Simulation summary

crystal  space group  case  functional  density of states within about 0.2 eV of the Fermi energy [states/eV per atom]
Ti₂AgIn  P4mm, no. 99  (110) face, 4.6 Å slab  DFT-LDA  1.469